Computed values

otherwise H-passivated Ge(001)-2×1 surface, reaction B2H6(g) → BH3* + BH3(g) (dissociative adsorption; one BH3 stays on the B atom) at the two atoms of one dimer (bare Ge and bare B), 2.56 nm² cell | rev-vdW-DF2//r²SCAN+rVV10 (remark: not checked against measurements) | E(separated products) − E(separated reactants) 0.10 eV
Cl elimination from adsorbed SiH2Cl2 to adsorbed SiH2Cl on Si-terminated IrSi(011) (lattice axes b < a < c) carrying 7.6 preadsorbed Si/nm², 1.57 nm² cell | r²SCAN+rVV10//rev-vdW-DF2 (remark: not checked against measurements; the surface itself rearranges) | reaction energy for separately adsorbed reactants and products -1.16 eV
a-Al3O3N, reaction Al-O + NH3 → Al-NH2 + H-O of one molecule with one Al-O bond, at one 1.86 Å bond picked as typical, with the attacked Al bonded to 5 O and 1 N, and the leaving O to 3 Al at angles of 129° and 140° to the bond | PBE0-D3(BJ) on r²SCAN+rVV10 geometries (remark: the same calculation in r2SCAN+rVV10 missed its lab check on reaction energies; a learned potential made the glass; other bonds change too; the search is unsure in glasses with a metal; includes a lasting rearrangement of the glass) | Δ_rE relative to the infinitely separated molecule and glass, negative if exoergic 2.17 eV
dissociation of adsorbed SiH3CH3 into adsorbed CH3 and SiH3 on Si-terminated Mo3Si(110) with 8.9 preadsorbed Cl atoms per nm², 1.35 nm² cell | rev-vdW-DF2 (remark: not checked against measurements; the layer rearranges into a higher form than its reference, and a lower one may exist) | reaction energy for separately adsorbed reactants and products 1.59 eV
clean (0001)-oriented β-Si3N4 surface, etch step F2(g) → 2 F (each on 1 Si) (F2 breaking its F-F bond), 1.50 nm² cell | rev-vdW-DF2//r²SCAN+rVV10 (remark: not checked against measurements; the surface is metastable, as it has a lower form) | energy change on forming the product from the separated reactants -8.38 eV
reaction Co(EtCp)2* + O* → Co(cyclo[C(CHCH3)CHCHCHCH])(EtCp)* + OH* on Co(0001) | r²SCAN+rVV10//rev-vdW-DF2 (remark: this method puts whole depositions too far uphill; its magnetic state may differ from rev-vdW-DF2's; an adsorbate's ring lies on the surface, and has nearly left its metal) | reaction energy for separately adsorbed reactants and products -0.72 eV
the reaction acac* + NH3* → Hacac* + NH2* on Rh(100), Hacac: acetylacetone (enol), acac: acetylacetonate | RPBE//rev-vdW-DF2 (remark: not checked against measurements) | reaction energy for separately adsorbed reactants and products 0.02 eV
reaction SiHCl3* → SiHCl2* + Cl* on Si-terminated CoSi2(111) precovered with 3.6 CO per nm², 1.12 nm² cell | r²SCAN+rVV10//rev-vdW-DF2 (remark: not checked against measurements) | reaction energy for separately adsorbed reactants and products -0.43 eV
reaction Zr(N(CH3)2)2* → Zr(CH3NCH2)(N(CH3)2)* + H* on Al-terminated D023-ZrAl3(110) | optB88-vdW//rev-vdW-DF2 (remark: this method puts whole depositions too far uphill) | reaction energy for separately adsorbed reactants and products 0.04 eV
SiBr3I(ads) → SiBr3(ads) + I(ads) on tetragonal MoSi2(110) (Mo/Si termination) | r²SCAN+rVV10//rev-vdW-DF2 (remark: not checked against measurements) | reaction energy for separately adsorbed reactants and products -0.62 eV
hydroxylated m-HfO2(001) with 7.6 bridging OH per nm², reaction O-H* + O-Ti(OiPr)3* → (O)2Ti(OiPr)2* + iPrOH (later ligand exchange; following O-H* + Ti(OiPr)4 → O-Ti(OiPr)3* + iPrOH; the grafted Ti is bonded to two O and one OH of the surface), 1.06 nm² cell | RPBE//r²SCAN+rVV10 (remark: not checked against measurements) | reaction energy ΔE with the products at infinite separation 0.30 eV | ΔE_rxn,sep at the best site found -0.17 eV | energy of reaction to the adsorbed products, without desorption 0.45 eV | energy of desorption of the volatile reaction product -0.15 eV
reaction Hf(CH3O)(MeCp)* → Hf(CH3O)* + (MeCp)* on Si-terminated HfSi(210) (axes b < c < a) | r²SCAN+rVV10//rev-vdW-DF2 (remark: this method puts whole depositions too far uphill) | reaction energy for separately adsorbed reactants and products 1.87 eV
2×1-reconstructed diamond(001) surface, otherwise fully H-terminated, reaction SiH2(g) → SiH2* (addition to dangling bonds; the Si atom bridges the two sites) at the two atoms of one dimer (bare C and bare C), 1.01 nm² cell | rev-vdW-DF2//r²SCAN+rVV10 (remark: not checked against measurements; a structure isn't fully relaxed) | E(product) − E(separated reactants) -3.81 eV
amorphous GeSe, reaction Ge-Ge + CH3OH → Ge-OCH3 + H-Ge of one molecule with one Ge-Ge bond, at one 2.55 Å bond picked for a low transition state, with the attacked Ge bonded to 1 Se and 3 Ge, and the leaving Ge to 3 Se and 1 Ge at angles of 110°, 110° and 127° to the bond | r²SCAN+rVV10 (remark: this method missed its lab check on reaction energies; a learned potential made the glass; other bonds change too) | Δ_rE relative to the infinitely separated molecule and glass, negative if exoergic 0.86 eV
elementary step SiHCl3* → SiHCl2* + Cl* on NiSi(111) (Ni/Si termination, CO precoverage 8.6 nm⁻²), 1.16 nm² cell | rev-vdW-DF2 (remark: not checked against measurements; the surface itself rearranges; the layer rearranges into a higher form than its reference, and a lower one may exist) | reaction energy for separately adsorbed reactants and products -0.09 eV
the reaction Ir(CH2CHCH2)2* + O* → Ir(CH2CHCH2)* + CH2CH(CH2)O* on Ir(100) | rev-vdW-DF2 (remark: this method puts whole depositions too far uphill) | reaction energy for separately adsorbed reactants and products -0.01 eV